[rev-vdW-DF2//r2SCAN+rVV10] NH2/H-terminated GaN(10-10), with one NH2 per surface Ga and one H per surface N, reaction N-H* + HfCl4 → N-HfCl3* + HCl (first ligand exchange), 0.99 nm² cell (remark: r2SCAN+rVV10 missed its lab check on barriers; a higher saddle may lie on the way): ΔE‡ (from the adsorbed state) = 0.86 eV, apparent barrier referenced to separated reactants = -1.20 eV, energy barrier of the reverse surface reaction, from adsorbed products = 0.44 eV, max(Ej − Ei) over all states i and later states j of the reaction path, including the desorbed state = 2.01 eV
[r2SCAN + harmonic transition-state theory] Al3Ti (I4/mmm), interstitial H diffusion, no tunneling, direction unspecified (remark: not checked against measurements): diffusion coefficient ratio D(²H)/D(¹H) at 100 °C = 0.89, diffusion coefficient ratio D(²H)/D(¹H) at 400 °C = 0.78, diffusion coefficient ratio D(²H)/D(¹H) at 800 °C = 0.74
[ωB97X-D3(BJ)] gaseous WF6(NMe3), name: hexafluoro(trimethylamine)tungsten: Hirshfeld charge q(W) = 0.91 e, per-atom F Hirshfeld charge = -0.19 e, Hirshfeld charge on the trimethylamine ligand = 0.24 e
[r²SCAN] zinc-blende Si0.5Ge0.5, H–P defect pair (H_{i}–P_{Ge}), an ordered alloy, charge 0, C3v symmetry, atom: the defect's P, with 3 Si as neighbours: ωE (stiffest axis, all other atoms clamped) = 324 cm⁻¹, Einstein wavenumber along the intermediate principal axis (all other atoms fixed) = 324 cm⁻¹, lowest vibrational wavenumber from the single-atom partial Hessian (all other atoms frozen) = 243 cm⁻¹
[HSE06-D3(BJ)//r2SCAN+rVV10] β-Si3N4(0001) with 6.0 NH2 and 6.0 NH per nm², reaction N-H* + CoCp2 → N-Co(C5H5)* + CpH (first ligand exchange), 1.50 nm² cell (remark: not checked against measurements): adsorption energy of the reactant before it reacts (negative values mean binding) = -0.57 eV, reaction energy ΔE, separated reactants → adsorbed products (before desorption) = 1.19 eV
[DD-PBE0 on HSE06 geometries] α-quartz SiO2, O–Zr defect pair (O_{i}–Zr_{Si}), charge +2, spin 1, about C1 symmetry, nucleus: O with 2 Si at 1.57 to 1.65 Å, 3.31 Å from the atom with the most spin: ¹⁷O isotropic hyperfine coupling constant = -3.04 MHz, axial component of the ¹⁷O hyperfine tensor, (A∥ − A_iso)/2 = -1.14 MHz, nuclear quadrupole coupling constant of ¹⁷O = -5.30 MHz, site spin magnetisation (Voronoi-cell integration) = 0.009 electrons
[PBEsol on rescaled r2SCAN geometries (VASP)] Ge (Fd-3m), Se substituting for Ge at the (111) coherent twin boundary, charge 0 (remark: not checked against measurements): E_seg at the site nearest the fault plane, negative for binding = -0.096 eV, ΔE_seg (most favorable site near the fault, negative = segregation favored) = -0.170 eV
[scalar-relativistic ωB97M-V] Fe–Ge pair (neutral atoms, isolated), lowest electronic state found, classical scattering by the repulsive part of the potential, by centre-of-mass energy (remark: not checked against measurements): diffusion cross-section Q⁽¹⁾ at E = 100 eV = 3.61 Å², diffusion cross-section Q⁽¹⁾ at E = 300 eV = 2.25 Å², diffusion cross-section Q⁽¹⁾ at E = 1000 eV = 1.17 Å², diffusion cross-section Q⁽¹⁾ at E = 3000 eV = 0.594 Å²
[r2SCAN+rVV10//rev-vdW-DF2] NH2-covered Mo(111), 1.2 nm² cell: mean reaction energy per adsorbate for forming the adlayer from NH3(g) and H2(g), at 13.3 nm⁻² = -0.80 eV, mean reaction energy per adsorbate for forming the adlayer from NH3(g) and H2(g), at 17.5 nm⁻² = -0.47 eV
[ωB97M-V//ωB97X-D3(BJ)] the gas-phase dissociation SiOCl(OH) → SiO(OH) + Cl (remark: not checked against measurements): bond dissociation energy at 0 K = 4.53 eV
[r2SCAN + T-matrix and Boltzmann transport] zinc-blende AlAs, B interstitial, charge +1, no free-carrier scattering, 1e20 defects/cm³ (remark: this method missed its lab check on dopants that give free carriers; the defect's scattering is probably a little low): κph at T = 200 K = 42.8 W m-1 K-1, κph at T = 400 K = 26.1 W m-1 K-1, κph at T = 600 K = 19.2 W m-1 K-1
[transition-state theory on ωB97M-V//r2SCAN+rVV10] amorphous Al2O3 surface with an OH density of 7.2 nm⁻², Mo(CO)6 adsorbed on a full inhibitor layer of hexafluoroacetylacetone (enol) (bound by Hhfac + OH* → C5HO2F6* + H2O; 2.7 per nm²), less one molecule per cell,, 1.11 nm² cell (remark: not checked against measurements; one patch of a glass that a learned potential made; the slab has a lower form; with estimated vibrations): activation energy for molecular desorption from the Arrhenius equation at 250 °C = 0.48 eV, log10[k_des,mol (s⁻¹)] at 150 °C = 10.7, log10[k_des,mol (s⁻¹)] at 250 °C = 11.8, log10[k_des,mol (s⁻¹)] at 350 °C = 12.5
[r²SCAN] indium zinc oxide (amorphous, 1 In per 3 Zn), H atom (neighbours Zn at 1.69 Å (which has 3 O), In at 1.87 Å (4 O); nearest O at 2.66 and 2.79 Å) at an O vacancy holding one H (charge +1; as H on metal; the missing O was bonded to 2 In and 2 Zn; nearest metals Zn at 1.8 Å, In at 2.2 Å, In at 2.4 Å, Zn at 2.6 Å and Zn at 3.0 Å) (remark: such values missed their lab check, which had only other elements; a learned potential made the glass): quadrupolar coupling C_Q(²H) = 0.068 MHz, asymmetry ηQ of the quadrupole coupling tensor = 0.28
[PBEsol on r2SCAN geometries] Rh (Fm-3m), inclusion of four hexagonally stacked layers on (111), both faces together (remark: not checked against measurements): fault energy per unit area = 464 mJ/m²
[rev-vdW-DF2//r2SCAN+rVV10] clean GaN (11-20), reaction Si (adatom) + Ga (top layer) → Si (top layer) + Ga (adatom) (incorporation of an adatom), 1.14 nm² cell (remark: not checked against measurements): ΔE_inc (negative if favourable) = -2.10 eV
[PBEsol ΔSCF on r2SCAN+rVV10 geometries] pristine am-InGaZnO4 surface, surface Ga atom (bonded to 4 O, and to Cl of the adsorbate; 2.1 Å below the adsorbate-free surface's top heavy atom) beside intact adsorbed TiCl4, coverage 0.86 per nm² (remark: its lab check passed, but had no case like this; one small patch, and a learned potential made the glass; its calibration, in a metal, may not carry over): Ga 2p3/2 XPS binding energy referred to the vacuum level of the surface before adsorption and calibrated to a single measured peak = 1123.31 eV